First-principles data

Compound, Space group, Case, Method, Remark, Result, experimental value
ZrSn3Se6Te2, P1, -, HSE06+D3(BJ), -, theoretical band gap E_g 0.00 eV, -
Ruddlesden-Popper Ba2SnO4, I4/mmm, -, hybrid DFT (HSE06), -, length of lattice vector a 4.152 angstrom; unit-cell parameter c 13.26 angstrom, "a = 4.14, c = 13.295 Å (K2MgF4 type)"
intermetallic La2Ag4InGa3, P-4m2, "Sn incorporated on the In sublattice (Sn(In)), sublattice concentration 1/4", HISS, -, density of states N(E) averaged over approximately E_F ± 0.4 eV 0.457 states/eV per atom, -
GeSiN2O, Pmm2, "P incorporated on the N sublattice (P(N)) (next to 1 Ge and 2 Si), sublattice concentration 1/16", DFT (PBEsol), doubtful: the cell isn't fully relaxed, energy of substitution 2.46 eV, -
(11-20) Sc2SbSe surface, P-6m2, thickness t = 9.8 Å, DFT (LDA), -, density of states N(E) averaged over approximately E_F ± 0.2 eV 0.534 states/eV per atom, -
Nb2WSi4Ge2, C2, -, AM05, doubtful: it includes the strain energy of another functional's geometry, ΔE_f -0.50 eV/atom, -
Ba4Sr4Ca5, P-1, "neutral Ca-on-Ba antisite, 26-atom cell, from the pure elements", hybrid DFT (HSE06), doubtful: it includes the strain energy of another functional's geometry, formation energy E_f -0.01 eV, -
copper aluminum oxide (CuAl2O4), I41/amd, "Cd incorporated on the Cu sublattice (Cd(Cu)), sublattice concentration 1/4", hybrid DFT (HSE06), -, density of states N(E) averaged over approximately E_F ± 0.4 eV 0.000 states/eV per atom; net spin magnetisation per cell 3 μ_B; maximum atom-resolved spin moment 0.819 μ_B, -
CaZn2Bi2, P-3m1, "(10-11) surface, 3.5 Å film", DFT (r2SCAN), -, ionization potential 4.19 eV, -
manganese cobalt germanide (MnCo2Ge), Fm-3m, "In incorporated on the Mn sublattice (In(Mn)), sublattice concentration 1/8", DFT (PBEsol), -, energy of substitution 1.69 eV, -
InAl2P2As, Cm, "(010) surface, 4.0 Å film", MVS, -, conduction band minimum below the vacuum level 3.47 eV, -
intermetallic Ca3Pd4Al4, I-42m, "Ni incorporated on the Pd sublattice (Ni(Pd)), sublattice concentration 1/12", hybrid DFT (HSE06), -, density of states N(E) averaged over approximately E_F ± 0.4 eV 0.409 states/eV per atom, -
vanadium silicide (VSi2), P3212, "Zn incorporated on the Si sublattice (Zn(Si)), sublattice concentration 1/18", hybrid DFT (HSE06), -, energy of substitution 1.25 eV, -
Sc7GaN8, C2/m, "neutral H interstitial, 32-atom cell, from the pure elements", DFT (PBEsol), -, formation energy E_f 0.54 eV, -
(11-20) intermetallic Ag3Cu4 surface, R-3m, thickness t = 5.5 Å, r²SCAN+SOC, "doubtful: the k-mesh, or the interpolation on it, may be too coarse", E_vac − E_F 4.24 eV, -
sodium uranium oxide (Na2UO3), C2/m, "(010) facet, thickness t = 10.2 Å", DFT (r2SCAN), -, surface formation energy 1.17 J m⁻², -